Relaxed structures from a DFT study of these cases:
- Sc in place of one Si atom in the top plane of the Si-terminated ZrSi2(021) surface; axes c < a < b
- Sc in place of one Si atom 0.4 Å below the Si-terminated ZrSi2(021) surface; axes c < a < b
- Sc in place of one Si atom 5.3 Å below the Si-terminated ZrSi2(021) surface; axes c < a < b
- Sc in place of one Si atom 5.6 Å below the Si-terminated ZrSi2(021) surface; axes c < a < b

They can include metastable forms, forms that only their symmetry keeps from distorting, and reference structures, such as a clean host or a free molecule. Many lattices were held, and may come from another functional. Learned potentials proposed many of the starting structures, and made any amorphous part.

A slab (1 Sc, 31 Si and 16 Zr atoms), relaxed in rev-vdW-DF2 with the first 16 atoms held:
48
Lattice="8.4584 0 0 -1.6152 7.2137 0 0 0 25.7" pbc="T T F"
Si 7.926 1.775 5.5
Si 7.119 5.381 5.5
Si 4.59 1.028 5.852
Si 3.782 4.634 5.852
Zr 1.922 0.43 6.544
Zr 1.115 4.037 6.544
Zr 6.049 3.248 6.8
Zr 5.241 6.855 6.8
Si 3.381 2.651 7.493
Si 2.574 6.258 7.493
Si 0.045 1.904 7.844
Si -0.763 5.511 7.844
Si 6.331 1.417 8.789
Si 5.524 5.024 8.789
Si 2.995 0.67 9.141
Si 2.187 4.277 9.141
Zr 0.325 0.073 9.844
Zr -0.481 3.682 9.847
Zr 4.457 2.892 10.139
Zr 3.65 6.501 10.138
Si 1.797 2.298 10.809
Si 0.992 5.907 10.806
Si 6.895 1.547 11.123
Si 6.078 5.152 11.13
Si 4.746 1.067 12.121
Si 3.907 4.665 12.111
Si 1.395 0.317 12.471
Si 0.593 3.925 12.471
Zr 6.391 3.324 13.099
Zr 5.574 6.941 13.098
Zr 2.868 2.515 13.441
Zr 2.049 6.171 13.44
Si 0.198 1.934 14.106
Si -0.616 5.557 14.099
Si 4.563 4.815 14.419
Si 5.344 1.205 14.458
Si 2.386 4.316 15.408
Si 3.296 0.759 15.669
Si 7.436 3.551 15.806
Si 6.616 7.185 15.817
Zr 4.755 3.052 16.346
Zr 3.973 6.497 16.34
Zr 1.244 2.188 16.686
Zr 0.481 5.784 16.661
Si 6.361 5.224 17.295
Si 7.009 1.574 17.378
Si 2.661 4.38 17.77
Sc 3.926 0.896 18.278

A slab (1 Sc, 31 Si and 16 Zr atoms), relaxed in rev-vdW-DF2 with the first 16 atoms held:
48
Lattice="8.4584 0 0 -1.6152 7.2137 0 0 0 25.7" pbc="T T F"
Si 7.926 1.775 5.5
Si 7.119 5.381 5.5
Si 4.59 1.028 5.852
Si 3.782 4.634 5.852
Zr 1.922 0.43 6.544
Zr 1.115 4.037 6.544
Zr 6.049 3.248 6.8
Zr 5.241 6.855 6.8
Si 3.381 2.651 7.493
Si 2.574 6.258 7.493
Si 0.045 1.904 7.844
Si -0.763 5.511 7.844
Si 6.331 1.417 8.789
Si 5.524 5.024 8.789
Si 2.995 0.67 9.141
Si 2.187 4.277 9.141
Zr 0.325 0.073 9.845
Zr -0.483 3.679 9.844
Zr 4.461 2.889 10.143
Zr 3.654 6.504 10.138
Si 1.798 2.294 10.8
Si 0.988 5.901 10.8
Si 6.905 1.542 11.133
Si 6.092 5.158 11.137
Si 4.782 1.067 12.145
Si 3.943 4.677 12.116
Si 1.399 0.312 12.458
Si 0.584 3.929 12.466
Zr 6.391 3.329 13.107
Zr 5.588 6.934 13.135
Zr 2.873 2.534 13.408
Zr 2.065 6.15 13.398
Si 0.206 1.917 14.106
Si -0.618 5.55 14.152
Si 4.569 4.826 14.442
Si 5.41 1.207 14.524
Si 3.22 0.693 15.418
Si 2.367 4.343 15.37
Si 7.442 3.526 15.763
Si 6.542 7.212 16.013
Zr 4.639 3.021 16.358
Zr 3.879 6.48 16.408
Zr 1.351 2.168 16.602
Zr 0.454 5.798 16.72
Si 6.299 5.032 17.401
Si 2.595 4.364 17.709
Si 3.583 0.816 17.756
Sc 6.931 1.859 17.847

A slab (1 Sc, 31 Si and 16 Zr atoms), relaxed in rev-vdW-DF2 with the first 16 atoms held:
48
Lattice="8.4584 0 0 -1.6152 7.2137 0 0 0 25.7" pbc="T T F"
Si 7.926 1.775 5.5
Si 7.119 5.381 5.5
Si 4.59 1.028 5.852
Si 3.782 4.634 5.852
Zr 1.922 0.43 6.544
Zr 1.115 4.037 6.544
Zr 6.049 3.248 6.8
Zr 5.241 6.855 6.8
Si 3.381 2.651 7.493
Si 2.574 6.258 7.493
Si 0.045 1.904 7.844
Si -0.763 5.511 7.844
Si 6.331 1.417 8.789
Si 5.524 5.024 8.789
Si 2.995 0.67 9.141
Si 2.187 4.277 9.141
Zr 0.323 0.072 9.847
Zr -0.485 3.68 9.844
Zr 4.461 2.89 10.144
Zr 3.653 6.502 10.144
Si 1.796 2.297 10.8
Si 0.987 5.904 10.8
Si 6.898 1.545 11.133
Si 6.087 5.153 11.134
Si 4.773 1.07 12.147
Si 3.94 4.673 12.124
Si 1.404 0.31 12.437
Si 0.588 3.926 12.444
Zr 6.381 3.325 13.12
Zr 5.57 6.928 13.117
Zr 2.883 2.534 13.411
Zr 2.068 6.155 13.41
Si 0.196 1.939 14.064
Si -0.634 5.548 14.123
Si 5.417 1.216 14.542
Si 4.561 4.813 14.487
Si 3.239 0.724 15.403
Si 2.377 4.325 15.404
Si 7.433 3.519 15.725
Si 6.61 7.17 15.777
Zr 1.321 2.123 16.541
Zr 4.69 3.019 16.466
Zr 3.891 6.493 16.457
Zr 0.476 5.858 16.614
Si 6.252 5.231 17.334
Si 3.522 0.816 17.751
Si 2.526 4.339 17.772
Sc -0.664 3.444 18.331

A slab (1 Sc, 31 Si and 16 Zr atoms), relaxed in rev-vdW-DF2 with the first 16 atoms held:
48
Lattice="8.4584 0 0 -1.6152 7.2137 0 0 0 25.7" pbc="T T F"
Si 7.926 1.775 5.5
Si 7.119 5.381 5.5
Si 4.59 1.028 5.852
Si 3.782 4.634 5.852
Zr 1.922 0.43 6.544
Zr 1.115 4.037 6.544
Zr 6.049 3.248 6.8
Zr 5.241 6.855 6.8
Si 3.381 2.651 7.493
Si 2.574 6.258 7.493
Si 0.045 1.904 7.844
Si -0.763 5.511 7.844
Si 6.331 1.417 8.789
Si 5.524 5.024 8.789
Si 2.995 0.67 9.141
Si 2.187 4.277 9.141
Zr 0.289 0.067 9.745
Zr -0.519 3.667 9.842
Zr 4.462 2.893 10.135
Zr 3.654 6.501 10.137
Si 1.796 2.357 10.746
Si 1.01 5.846 10.746
Si 6.897 1.486 11.174
Si 6.121 5.224 11.178
Si 3.966 4.68 12.118
Si 4.653 1.042 12.161
Sc 1.341 0.295 12.471
Si 0.506 3.907 12.48
Zr 6.298 3.301 13.138
Zr 5.405 6.904 13.218
Zr 2.835 2.642 13.467
Zr 2.086 6.043 13.476
Si 0.073 1.976 14.191
Si -0.71 5.46 14.197
Si 5.279 1.216 14.56
Si 4.466 4.766 14.552
Si 3.065 0.699 15.37
Si 2.3 4.299 15.516
Si 7.318 3.534 15.847
Si 6.49 7.149 15.928
Zr 4.606 2.923 16.533
Zr 3.784 6.55 16.508
Zr 1.162 2.164 16.74
Zr 0.358 5.757 16.74
Si 6.998 1.606 17.424
Si 6.208 5.143 17.397
Si 3.308 0.745 17.738
Si 2.517 4.364 17.845

A slab (1 Sc, 31 Si and 16 Zr atoms), relaxed in rev-vdW-DF2 with the first 16 atoms held:
48
Lattice="8.4584 0 0 -1.6152 7.2137 0 0 0 25.7" pbc="T T F"
Si 7.926 1.775 5.5
Si 7.119 5.381 5.5
Si 4.59 1.028 5.852
Si 3.782 4.634 5.852
Zr 1.922 0.43 6.544
Zr 1.115 4.037 6.544
Zr 6.049 3.248 6.8
Zr 5.241 6.855 6.8
Si 3.381 2.651 7.493
Si 2.574 6.258 7.493
Si 0.045 1.904 7.844
Si -0.763 5.511 7.844
Si 6.331 1.417 8.789
Si 5.524 5.024 8.789
Si 2.995 0.67 9.141
Si 2.187 4.277 9.141
Zr 0.305 0.089 9.903
Zr -0.517 3.653 9.885
Zr 4.471 3.002 10.065
Zr 3.708 6.409 10.063
Si 1.741 2.352 10.865
Si 0.963 5.829 10.854
Si 6.589 1.477 11.168
Si 6.053 5.146 11.186
Sc 3.89 0.873 11.798
Si 3.886 4.662 12.216
Si 0.436 3.877 12.539
Si 1.253 0.297 12.592
Zr 6.221 3.286 13.179
Zr 5.43 6.905 13.18
Zr 2.667 2.606 13.64
Zr 1.898 5.997 13.635
Si 0.024 1.908 14.187
Si -0.785 5.502 14.176
Si 5.038 1.129 14.369
Si 4.452 4.789 14.624
Si 3.051 0.683 15.556
Si 2.26 4.299 15.598
Si 7.247 3.513 15.896
Si 6.443 7.14 15.882
Zr 4.566 2.885 16.558
Zr 3.747 6.564 16.55
Zr 1.113 2.139 16.791
Zr 0.291 5.752 16.774
Si 6.968 1.554 17.396
Si 6.132 5.168 17.387
Si 3.263 0.726 17.894
Si 2.467 4.352 17.902
